Calculated properties

The recoil ejection of HfF4 from the surface of amorphous HfO2 surface with 6.7 nm⁻² OH, modified by OH→F replacement at 6.7 nm⁻² (collective outward surface-normal recoil of 11.78 eV on HfF4 with its co-shared ligands, 2 Hf-O and 3 F-Hf substrate bonds, Hf 1.90 Å below the highest atom, 1.19 nm² cell, 0 K, one trajectory) was studied in r2SCAN molecular dynamics (remark: may be off, as the trajectory didn't conserve energy well; a learned potential made the glass), where its kinetic energy of the HfF4 along the normal (at 20.04 fs) equals 9.01 eV, its kinetic energy of the HfF4 along the normal (at 41.04 fs) equals 5.89 eV, its kinetic energy of the HfF4 along the normal (at 65.04 fs) equals 3.69 eV, its kinetic energy of the HfF4 along the normal (at 100.96 fs) equals 1.81 eV, its kinetic energy of the HfF4 along the normal (at 150.64 fs) equals 0.93 eV and its kinetic energy of the HfF4 along the normal (at 220.03 fs) equals 0.50 eV.